Computed values

formula  case  functional  remark  result
hydroxylated monoclinic HfO2(-111), with 2.3 terminal OH and 2.3 bridging OH per nm²  surface Hf atom (bonded to 6 O, and to O of the adsorbate; 1.6 Å below the adsorbate-free surface's top heavy atom) beside intact adsorbed SiMe3(OMe), coverage 0.76 per nm²  r2SCAN on r2SCAN+rVV10 geometries  at best metastable, as a reacted form is lower  ground-state Bader charge of Hf 2.68 e; Q$_{Bader}$ of Hf (final state, incl. core-hole charge) 2.82 e
OH-terminated α-cristobalite SiO$_{2}$(101) bearing 4.9 single Si–OH groups per square nanometer  Hf atom (in C6H18HfN3; bonded to 3 N, and to 2 O of the surface) of the adsorbed product of the step O-Hf(NEtMe)3* + NH3 → O-Hf(NH2)(NEtMe)2* + HNEtMe (earlier: Hf(NEtMe)4 binds at O-H and loses NEtMe as HNEtMe), adsorption density 0.61 nm⁻²  r2SCAN on r2SCAN+rVV10 geometries  the product may have lower forms  ground-state Bader charge of Hf 2.44 e; Q$_{Bader}$ of Hf (final state, incl. core-hole charge) 2.48 e; number of electrons gained by the adsorbate on core-hole formation from Bader analysis, which overestimates the charge transfer 0.22